DFT results

Task: estimate the MACE-MPA-0 (machine-learned potential) result for an Al_{i}^{×} center in tetragonal YAlSn2 (space group No. 123) (32 atoms per supercell, pure elements as reference).
Answer: defect formation energy 1.72 eV

Q: What does r²SCAN give for a Sc_{Bi}^{×} center (3-fold site) in monoclinic Ba3Sc2Bi4 (space group No. 12) (27 atoms per supercell, pure elements as reference)?
A: The defect formation energy is 3.81 eV.

Q: What does AM05 give for an Ag_{Au}^{×} center (site 4 of 5) in tetragonal PdAu12Ag3 (space group No. 123) (32 atoms per supercell, pure elements as reference) (remark: doubtful: it includes the strain energy of another functional's geometry)?
A: The defect formation energy is -0.07 eV.

Task: estimate the r2SCAN+rVV10 result for a V_{Te}^{×} center (site 4 of 4) in hexagonal W2TiMoTe8 (space group No. 187) (36 atoms per supercell, pure elements as reference).
Answer: defect formation energy 0.47 eV

Task: estimate the PET-OMat-S+D3(BJ) (machine-learned potential) result for a V_{Sb}^{×} center (site 7 of 7) in triclinic In3Ga4Sb7 (space group No. 1) (28 atoms per supercell, pure elements as reference).
Answer: defect formation energy 2.27 eV

Task: estimate the PET-MAD-S 1.6 (machine-learned potential) result for a V_{Ag}^{×} center in trigonal SrAg2Te2 (space group No. 164) (45 atoms per supercell, pure elements as reference).
Answer: defect formation energy 0.17 eV

Q: What does vdW-DF-cx give for a H_{i}^{×} center in tetragonal Ca2Ir4ZnGa3 (space group No. 115) (40 atoms per supercell, pure elements as reference) (remark: doubtful: it includes the strain energy of another functional's geometry)?
A: The defect formation energy is -0.27 eV.

Task: estimate the PET-OMAD-S (machine-learned potential) result for a neutral Pd vacancy in MoPd4 (space group I4/m) (30-atom cell, Pd-rich).
Answer: defect formation energy 2.02 eV

Task: estimate the PET-OMAD-S (machine-learned potential) result for a Xe_{i}^{×} center in triclinic SrCuBiSe3 (space group No. 2) (36 atoms per supercell, pure elements as reference).
Answer: defect formation energy 1.91 eV

Task: estimate the HSE06 result for a V_{Zr}^{×} center (13-fold site) in tetragonal Zr4PdAg (space group No. 123) (24 atoms per supercell, pure elements as reference) (remark: doubtful: it includes the strain energy of another functional's geometry).
Answer: defect formation energy 3.38 eV

Q: What does LDA give for a Ga_{Se}^{×} center in cubic Cr2GaSe4 (space group No. 227) (28 atoms per supercell, pure elements as reference) (remark: doubtful: it includes the strain energy of another functional's geometry)?
A: The defect formation energy is 2.27 eV.

Task: estimate the BEEF-vdW result for a neutral Ga interstitial in CaPd2GaGe (space group P4/nmm) (30-atom cell, from the pure elements) (remark: doubtful: it includes the strain energy of another functional's geometry).
Answer: defect formation energy 2.03 eV

Q: What does HSE06 give for a neutral O vacancy in Ba7BiSb2O2 (space group I4/mmm) (24-atom cell, from the pure elements) (remark: doubtful: it includes the strain energy of another functional's geometry)?
A: The defect formation energy is 6.28 eV.

Q: What does r2SCAN+SOC give for a W_{Ti}^{×} center (12-fold site) in tetragonal Ti4WIn3 (space group No. 123) (32 atoms per supercell, pure elements as reference) (remark: doubtful: it includes the strain energy of another functional's geometry)?
A: The defect formation energy is 2.24 eV.

Q: What does HSE06 give for a V_{Ni}^{×} center (12-fold site) in tetragonal ZrNi5As (space group No. 123) (28 atoms per supercell, pure elements as reference) (remark: doubtful: it includes the strain energy of another functional's geometry)?
A: The defect formation energy is 1.53 eV.

Q: What does r2SCAN+D3(BJ) give for a V_{O}^{×} center (site 4 of 4) in orthorhombic LaYSc2O6 (space group No. 31) (40 atoms per supercell, pure elements as reference)?
A: The defect formation energy is 7.11 eV.

Task: estimate the PBEsol result for a Ni_{Sn}^{×} center (next to 7 Ni) in monoclinic Ni7Sn8 (space group No. 10) (30-atom supercell, Ni-rich conditions).
Answer: defect formation energy 1.17 eV

Task: estimate the PBEsol result for a V_{Sn}^{×} center in cubic Ti6Sn2O (space group No. 225) (36 atoms per supercell, pure elements as reference).
Answer: defect formation energy 3.10 eV

Q: What does HSE06 give for an Al_{As}^{×} center (site 2 of 2) in orthorhombic ordered AlAs0.5Sb0.5 (space group No. 25) (48 atoms per supercell, pure elements as reference) (remark: doubtful: it includes the strain energy of another functional's geometry)?
A: The defect formation energy is 4.03 eV.

Q: What does r2SCAN-L give for a V_{K}^{×} center (site 1 of 2) in trigonal K3HfTa2O9 (space group No. 164) (45 atoms per supercell, pure elements as reference) (remark: doubtful: it includes the strain energy of another functional's geometry)?
A: The defect formation energy is 4.76 eV.

Task: estimate the PET-MAD-S 1.6 (machine-learned potential) result for a neutral As vacancy (next to 1 Ga and 3 In) in InGaAs2 (space group I-42m) (32-atom cell, from the pure elements).
Answer: defect formation energy 2.37 eV

Task: estimate the r²SCAN result for a V_{Si}^{×} center (site 1 of 2) in monoclinic Ge2Si (space group No. 4) (24-atom supercell, Si-rich conditions).
Answer: defect formation energy 2.51 eV

Q: What does AM05 give for a neutral Ru vacancy (next to 1 C and 2 N) in Mo2Ru2CN (space group Pm) (36-atom cell, from the pure elements) (remark: doubtful: it includes the strain energy of another functional's geometry)?
A: The defect formation energy is 1.58 eV.

Q: What does r²SCAN give for a neutral Rh vacancy in RhPdNi2Ge2 (space group P4mm) (24-atom cell, from the pure elements)?
A: The defect formation energy is 1.16 eV.